Calculated properties

Calculations on CuFeSe2 (No. 156) with DFT (PBE) yield an enthalpy of formation of -0.10 eV atom⁻¹.

Calculations on ordered Cd0.75Hg0.25Te (No. 160) with SevenNet-0 (machine-learned potential) yield an enthalpy of formation of -0.41 eV atom⁻¹.

With PBE+D3(BJ), we obtain for Mn2SSe (P4mm) an enthalpy of formation of -0.46 eV atom⁻¹.

With revPBE, we obtain for Hg6S5Te (P3m1) an enthalpy of formation of -0.27 eV atom⁻¹.

Calculations on Ag3Cu3Sn2 (No. 6) with PET-OMAD-S (machine-learned potential) yield an enthalpy of formation of 0.01 eV atom⁻¹.

With PW91, we obtain for Y2Co2O3S3 (P-4m2) (remark: doubtful: it includes the strain energy of another functional's geometry) an enthalpy of formation of -1.52 eV atom⁻¹.

With SevenNet-0 (machine-learned potential), we obtain for In4AlP4Bi (No. 8) an enthalpy of formation of -0.19 eV atom⁻¹.

With PET-MAD-S 1.6 (machine-learned potential), we obtain for Pb3Ge5 (No. 21) an enthalpy of formation of 0.30 eV atom⁻¹.

Calculations on La2Mn5B2 (No. 166) with DFT (PBE) yield an enthalpy of formation of -0.05 eV atom⁻¹.

With DFT (r2SCAN), we obtain for PtSiCSn (No. 156) an enthalpy of formation of 0.09 eV atom⁻¹.

Calculations on a freestanding sheet of Mg2SnSe6O with MACE-MPA-0 (machine-learned potential) yield an enthalpy of formation of -0.50 eV atom⁻¹.

Calculations on cubic Cd2SnO4 with DFT (r2SCAN) (remark: doubtful: it includes the strain energy of another functional's geometry) yield an enthalpy of formation of -1.45 eV atom⁻¹.